First-principles data

## zinc adatom on ruthenium (10-10)
r2SCAN+rVV10 results
remark: this method missed its lab check on barriers; the slab's magnetism may be an artefact
hopping diffusion barrier in the easiest direction: 0.312 eV

## lone manganese adatom on monolayer MoSe2
HSE06//r2SCAN+rVV10 results
remark: the same calculation in r2SCAN+rVV10 missed its lab check on barriers
hopping diffusion barrier in the easiest direction: 0.166 eV

## individual V atom on the (110) surface of Rh
PBEsol results
remark: the same calculation in r2SCAN+rVV10 missed its lab check on barriers; the adatom is metastable, as it's lower once it enters or rearranges the surface; functionals disagree on its spin
hopping diffusion barrier in the easiest direction: 0.145 eV
hopping diffusion barrier in the second easiest direction: 1.390 eV

## single Ni atom adsorbed on the H-passivated Si(100)-2×1 surface with one H per dimer atom
r2SCAN+rVV10 results
remark: this method missed its lab check on barriers; the adatom is metastable, as it's lower once it enters or rearranges the surface; it may sink or react before it hops; it lies within the top layers, so is no ordinary adatom; the saddle lies beneath the surface
hopping diffusion barrier in the easiest direction: 0.745 eV

## single Ag adatom on monolayer h-BN under 3% of biaxial tension
rev-vdW-DF2 results
remark: the same calculation in r2SCAN+rVV10 missed its lab check on barriers
hopping diffusion barrier in the easiest direction: 0.006 eV

## P adatom on single-layer 1T-ZrS2
r2SCAN+rVV10 results
remark: this method missed its lab check on barriers
hopping diffusion barrier in the easiest direction: 0.360 eV

## isolated Al adatom on Co(0001) under 1.5% biaxial tensile strain
RPBE results
remark: not checked against measurements
hopping diffusion barrier in the easiest direction: 0.038 eV

## isolated Ag adatom on Ta(110) under 3% biaxial tensile strain
RPBE results
remark: not checked against measurements
hopping diffusion barrier in the easiest direction: 0.244 eV

## hydrogen adatom on iridium (110)
PBEsol results
remark: the same calculation in r2SCAN+rVV10 missed its lab check on barriers
hopping diffusion barrier in the easiest direction: 0.153 eV
hopping diffusion barrier in the second easiest direction: 0.351 eV

## one Cu atom coadsorbed with 0.25 monolayer of O on Pt(111)
r2SCAN+rVV10 results
remark: not checked against measurements; the program warned about an electronic state; the added element's arrangement is assumed
hopping diffusion barrier in the easiest direction: 0.246 eV

## Hf/β-Si3N4(0001) (single adatom, clean surface)
r2SCAN+rVV10 results
remark: this method missed its lab check on barriers; a lower site may have been missed; the adatom is metastable, as it's lower once it enters or rearranges the surface; it may sink or react before it hops; the surface is metastable, as it has a lower form
hopping diffusion barrier in the easiest direction: 2.561 eV

## a single Cl adatom on Au(111)
RPBE results
remark: the same calculation in r2SCAN+rVV10 missed its lab check on barriers
hopping diffusion barrier in the easiest direction: 0.041 eV